Formula & Symmetry & Case & Theory & Peak thermoelectric power factor per relaxation time at 300 K [×10¹⁰ W/(m K² s)] & Peak thermoelectric power factor per relaxation time at 600 K [×10¹⁰ W/(m K² s)] & Peak thermoelectric power factor per relaxation time at 900 K [×10¹⁰ W/(m K² s)] \\
\hline
orthorhombic Ag2GeSe2S & Cmc2_1, no. 36 & holes in the valence band & HSE06+SOC & 5.2 & 20 & 36 \\